Ir(hfac)(CO)2 adsorbed on Ir(100), hfac: hexafluoroacetylacetonate / rev-vdW-DF2 / shortest iridium-iridium bond from adsorbate to surface: 2.70 angstrom / smallest bond length between C of the adsorbate and Ir of the surface: 1.99 angstrom / smallest bond length between O of the adsorbate and Ir of the surface: 2.05 angstrom / longest Ir–C bond in the adsorbed species: 2.04 angstrom / longest C–O bond in the adsorbed species: 1.41 angstrom / longest Ir–O bond in the adsorbed species: 2.27 angstrom
transition state for conversion of TaI5 and CH3SH into Ta(CH3S)I4 and HI by homogeneous vapor-phase protonolysis, singlet pathway / ωB97X-D3(BJ) / incipient H–I bond distance: 1.70 angstrom / Mayer bond order of the incipient H···I bond: 0.74
beta-Ga2O3, K_Ga, octahedral Ga site, -2 charge state, free-carrier scattering neglected, defect concentration 1×10²⁰ cm⁻³, directionally averaged / r2SCAN + T-matrix and Boltzmann transport (remark: this method missed its lab check on dopants that give free carriers; the defect's scattering is probably a little low; probably a little high, from the phonon mesh) / decrease in the lattice contribution to the thermal conductivity at 300 K: 23 % / defect-induced thermal resistivity at 300 K: 16 m K/kW
2×1-reconstructed Ge(001), otherwise H-terminated, reaction SiH2Cl* + H* → SiH2* + HCl(g) (elimination from an adsorbed fragment; the group's Cl leaves with the other site's H) at the two atoms of one dimer (Ge-SiH2Cl and Ge-H), 2.56 nm² simulation cell / RPBE//r2SCAN+rVV10 (remark: not checked against measurements) / energy of reaction to the separated products, best of the sites examined: 1.65 eV
heavily Zn-doped Si3Ge (P-4m2) with 6.25% substitution on the Ge sublattice (7.5×10²⁰ cm⁻³), non-SOC calculation, ordered alloy host at its undoped r2SCAN lattice constants, periodic neutral impurity array / r2SCAN meta-GGA (remark: the same calculation in HSE06 missed its lab check; the band is ill-defined at some k-points) / free-hole optical mass m_opt: 0.400 m_e / ω_p (unscreened): 2.28 eV
C diffusion along the Σ19 (116)[1-10] symmetric tilt grain boundary in bcc Mo / DFT (PBEsol) (remark: the same calculation in r2SCAN missed its lab check) / energy change on segregation from the lowest-energy site in bulk Mo (negative if energetically favourable): -2.54 eV
HfO2/SiO2 on Si(001), O vacancy (charge 0; 1.1 Å into the amorphous HfO2 from the SiO2/HfO2 interface nearest the channel's upper face; nearest its centre are Hf at 2.0 Å, Hf at 2.1 Å and Hf at 2.2 Å) in a stack / PBEsol on HSE06 geometries (remark: atoms' shifts narrowly missed their lab check; one small model of the interface) / defect-induced initial-state O 1s binding-energy shift for one atom 2.8 Å from the defect center (higher-valued of 2 site types at that distance): 0.10 eV / defect-induced initial-state O 1s core-level shift for one atom 2.9 Å from the defect center: 0.08 eV / defect-induced initial-state O 1s core-level shift for one atom 3.0 Å from the defect center: 0.09 eV / defect-induced initial-state O 1s core-level shift for one atom 3.1 Å from the defect center: 0.10 eV / defect-induced initial-state O 1s binding-energy shift averaged over 3 atoms 3.3 Å from the defect center: 0.03 eV / defect-induced initial-state Hf 4f core-level shift for one atom 3.4 Å from the defect center: 0.00 eV
Al(100) surface carrying 18.9 adsorbed nitrogen atoms per nm², with no termination before adsorption, reaction 1/2 N2(g) → N(surface), in-plane supercell area: 1.27 nm2 / r2SCAN+rVV10 (remark: this method missed its lab check; a rebuilt layer, which a real surface needn't reach) / mean ΔE_rxn from zero up to this coverage: -2.44 eV / ΔE_r averaged over the coverage interval starting at 12.6 nm⁻² and ending at this coverage: -2.72 eV
amorphous Al2O3 between TiN(001) electrodes with 5.2 more O per nm², Ti atom (bonded to 6 N at 1.77 to 2.41 Å; bonded to the added N; in the electrode's outer plane) at N on O's site (1.9 Å into the amorphous Al2O3 from the electrode's outer plane) in a stack / r2SCAN ΔSCF (remark: atoms' shifts narrowly missed their lab check; one small model of the interface; the stack has a lower, rebuilt form) / Ti 2p binding energy shift with respect to the same atom without the defect: -0.54 eV
TiN(111) with a full NH adlayer extending the nitrogen sublattice, surface N atom (bonded to 3 Ti, and to C of the adsorbate; 0.2 Å above the adsorbate-free surface's top heavy atom) beside intact adsorbed CO, at a coverage of 1.08/nm² / r2SCAN on r2SCAN+rVV10 geometries (remark: an idealized termination; a bond of the surface opens) / Bader charge on N in the ground state: -1.55 e / Q_Bader of N (final state, incl. core-hole charge): -1.31 e
protolytic elimination of H2 from AlH(CH3)2 + HBr to form Al(CH3)2Br in the gas phase / ωB97M-V//ωB97X-D3(BJ) / enthalpy change of the reaction at 298 K: -158.8 kJ/mol / ΔG of reaction at 100 °C and 1 bar: -149.2 kJ/mol / ΔG of reaction at 200 °C and 1 bar: -146.8 kJ/mol / ΔG of reaction at 300 °C and 1 bar: -144.6 kJ/mol / ΔG of reaction at 400 °C and 1 bar: -142.5 kJ/mol
amorphous indium gallium zinc oxide with an atomic ratio of In:Ga:Zn = 1:4:1, O atom (bonded to 1 In and 3 Ga; 2.41 Å from the defect) at interstitial H (charge -1; as H on metal; nearest metals Ga at 1.6 Å, Ga at 1.6 Å, Ga at 2.5 Å, Ga at 3.1 Å and Ga at 3.3 Å) / HSE06 on r2SCAN geometries (remark: such values missed their lab check; a learned potential made the glass; usually not the lowest form at this charge; includes a lasting rearrangement of the glass) / C_Q (e²qQ/h) of ¹⁷O: -4.05 MHz
Fe in place of Ti paired with a vacancy of O at the 180° domain wall on (110) in tetragonal PbTiO3, with a and b clamped to SrTiO3, charge +1, defect at (0.5, 0.5, 0.5) and (0.5, 0.5, 0) of the non-polar parent's cell, one defect per 91 Å² of wall / HSE06 on r2SCAN+rVV10 geometries (remark: not checked against measurements; uncorrected for its images' field, which can attract the wall) / defect energy offset between the two domains, magnitude: 0.357 eV
Ru(EtCp)2 adsorbed on Ru(0001) precovered with 3.8 CO per nm², 1.59 nm² cell / rev-vdW-DF2 / Bader charge on the adsorbate (net): 0.24 e / adsorption-induced work function change: -1.34 eV / harmonic ν_max of the adsorbate: 3150 cm^-1
gaseous ZrCl3(hmds), name: (bis(trimethylsilyl)amido)trichlorozirconium / binary-encounter-Bethe (BEB) theory on Hartree-Fock orbitals with an ωB97M-V threshold (remark: not checked against measurements) / maximum total electron ionization cross section σ_max: 36.5 Å² / electron energy at the peak of the ionisation cross section: 74 eV
the reaction Al(CH3CH(CH2)CH3)3* → Al(CH3CH(CH2)CH3)2* + CH3CH(CH2)CH3* on Al/Sc-terminated Al3Sc(111) precovered with 3.4 N(CH3)2 per nm², 2.03 nm² cell / RPBE//rev-vdW-DF2 (remark: the layer rearranges into a higher form than its reference, and a lower one may exist; the barrier may be far too high, as the top wasn't joined to the reactant; getting through the layer probably has a higher barrier; no saddle, as the path falls straight to the products) / barrier along the proposed path, relative to the gas-phase reactant: 3.47 eV
Rh(111) surface carrying 24.1 adsorbed hydrogen atoms per nm², with no termination before adsorption, in-plane supercell area: 0.75 nm2 / r2SCAN+rVV10 (remark: a rebuilt layer, which a real surface needn't reach; r2SCAN+rVV10's magnetism here may be an artefact; this method missed its lab check on level shifts) / surface work function: 5.03 eV / work function change relative to the unmodified surface: -0.21 eV
InGaZnO4 (R3m) with Re on 11.1% of the Zn sites (1.4×10²¹ cm⁻³), crystal with Ga and Zn in separate layers, periodic array of neutral dopants, at the undoped r2SCAN lattice, site symmetry 1, no spin-orbit coupling / r2SCAN meta-GGA (remark: not checked against measurements; another form is close in energy, and other methods may prefer it) / calculated centroid of the lowest majority-spin Re-d-derived gap state relative to E_VBM: 1.09 eV / calculated bottom of the lowest majority-spin Re d level in the gap (above the valence band edge): 1.07 eV / calculated top of the lowest majority-spin rhenium d state in the gap, referenced to the valence band top: 1.10 eV / occupation of the lowest Re d gap level in the majority-spin channel: 100 % / share on Re of the lowest majority-spin Re d level in the gap: 70 %
alpha-quartz SiO2, Hf_Si-P_Si complex, charge 0, spin 1/2, about C1 symmetry, nucleus: O with 1 Si at 1.63 Å, 1 P at 1.73 Å and 1 Hf at 2.82 Å, 1.73 Å from the atom with the most spin / PBEsol on HSE06 geometries (remark: this charge is never the stable one) / ¹⁷O isotropic hyperfine coupling constant: -152 MHz / axial component of the ¹⁷O hyperfine tensor, (A∥ − A_iso)/2: -26.5 MHz / ¹⁷O C_Q: -5.66 MHz / ∫(ρ↑ − ρ↓) dV over the atom's Voronoi cell: 0.173 electrons
amorphous indium gallium zinc oxide with an atomic ratio of In:Ga:Zn = 1:2:1, In atom (with a share of the trapped electrons; neighbours O at 2.13, 2.16, 2.16 and 2.58 Å; nearest metal Zn at 2.59 Å; 2.55 Å from the defect) at an O vacancy holding one H (charge -1; as H on metal; the missing O was bonded to 1 In, 1 Ga and 1 Zn; nearest metals Ga at 1.8 Å, Zn at 2.1 Å, In at 2.6 Å, Zn at 3.0 Å and Ga at 3.2 Å) / LAK ΔSCF on r2SCAN geometries (remark: not checked against measurements; a learned potential made the glass; it may ionize in a larger cell; metals trap two of the electrons, and in HSE06 such forms are almost never as stable as charge +1; without the cell's charged background, about 0.2 eV higher per unit of positive charge) / In 3d XPS binding energy shift vs. the mean over In atoms in the defect-free film: -0.82 eV
fluorinated α-Al2O3(0001), with 15.3 bridging F per nm², then modified (O replaced by 2 F: 1.5 per nm²), recoil ejection of AlF2 from the surface, kick along the outward normal to the group AlF2 as a whole, which has 3 Al-F bonds to the surface and whose Al lies 1.10 Å below the highest atom, 1.37 nm² cell at 0 K / r2SCAN meta-GGA (remark: not checked against measurements) / unrelaxed binding energy of AlF2 (cost of removal as a neutral unit, all atoms fixed): 8.58 eV
gaseous Te(NMe2), name: (dimethylamido)tellurium / binary-encounter-Bethe (BEB) theory on G0W0 levels//ωB97X-D3(BJ) (remark: this method missed its lab check) / maximum total electron ionization cross section σ_max: 14.4 Å²
amorphous indium germanium oxide (In:Ge = 5:1 in atomic ratio) with interstitial hydrogen, total charge -1, r(H–In)₁ = 1.98 Å, r(H–In)₂ = 1.99 Å, r(H···O) = 2.46 Å to the nearest O / r2SCAN meta-GGA (remark: a learned potential made the glass; this method's wavenumbers just missed their lab check) / highest harmonic wavenumber of H: 1112 cm^-1 / net charge on H by Bader partitioning: -0.46 e
HfSSe-on-SnS2 bilayer, AbC AbC stacked, with the HfSSe layer ordered Se-Hf-S upward, sites labeled bottom to top, uppercase for anions and lowercase for cations, strained to the same lattice parameter / r2SCAN+rVV10 (remark: not checked against measurements) / vertical distance between the nearest atomic planes of adjacent layers: 3.080 angstrom / electrostatic potential jump from the vacuum below to the vacuum above: 62.3 mV / interlayer shear mode frequency in the rigid-layer approximation: 17.3 cm^-1 / rigid-layer compressional mode frequency: 30.3 cm^-1 / sheet density of electrons donated by the lower layer to the upper layer: -1.45 ×10¹² cm⁻²
RhCl(CO)2 adsorbed on Al/Rh-terminated RhAl(110) precovered with 4.0 C2H5 per nm², 1.01 nm² cell / RPBE//rev-vdW-DF2 (remark: the same calculation in rev-vdW-DF2 missed its lab check on clean surfaces) / adsorption energy, with more negative values meaning stronger binding: -0.88 eV
amorphous silicon oxycarbide with 9% C and no H (modelled as Si42C10O64), reaction Si-C + CH3OH → Si-OCH3 + H-C of one molecule with one Si-C bond, at one 1.92 Å bond picked as typical, with the attacked Si bonded to 2 O and 2 C, and the leaving C to 4 Si at angles of 100°, 110° and 113° to the bond / r2SCAN on r2SCAN+rVV10 geometries (remark: not checked against measurements; the glass is a bond-switching model) / initial-state energy (molecule next to the bond) referenced to the free gas and the bare glass: -0.29 eV
rutile SnO2 in P42/mnm, Ti on Sn's site, neutral / r2SCAN + T-matrix (remark: not checked against measurements) / lowest-lying phonon scattering resonance frequency, phase-shift derived, sharp or broad: 7.6 THz
hydrogen-terminated silicon (111) surface (one H per topmost atom) after uptake of 2.6 HCl per square nanometer, recoil ejection of Si from the surface, kick along the outward normal to the Si atom and not to its ligands, which has 1 Si-Si and 3 Si-Cl bonds to the surface or its ligands and lies 0.82 Å below the highest atom, 1.15 nm² cell at 0 K / r2SCAN meta-GGA (remark: on a coarse k-mesh that may miss the band edges) / calculated pre-kick E_gap of the slab: 1.59 eV
NbSi2 in #180, Y_Si / r2SCAN meta-GGA (remark: not checked against measurements) / heat of solution of yttrium (references: bulk Y and bulk Si): 2.86 eV
wurtzite GaN in #186, Be_Ga-Si_Ga complex, charge 0, Cs symmetry, local vibrational mode: the 2nd highest of 9, mainly a stretch of N-Si / HSE06 at r2SCAN's lattice (remark: may lie within the host's longitudinal optical band) / ν_harm: 776 cm^-1
protonolysis reaction Al(CH3)2Cl + (CH3)2NNH2 → Al(CH3N(CH3)NH)(CH3)Cl + CH4 in the gas phase / r2SCAN-D4//ωB97X-D3(BJ) (remark: the same calculation in ωB97M-V missed its lab check on activation energies) / Δ‡H at 298 K (singlet PES, referenced to separated reactants): -11.0 kJ/mol
zinc-blende BP, Pt_i / r2SCAN with HSE06 band edges (remark: a lower state may be missing; unreliable, as a larger cell changes the relaxation energy greatly) / reorganisation energy λ for electron capture by a centre of charge +1: 0.36 eV / mean energy of the phonons coupled to electron capture by a center of charge +1: 38 meV